We ran r2SCAN on the W-Mo-Ir-Pt compound WMoIrPt (#47) and found that its bulk modulus B$_0$ is 330 GPa.

We ran B3LYP on HgMg$_3$S$_3$Se (#160) and found that its cell volume per atom is 25.1 Å³ per atom.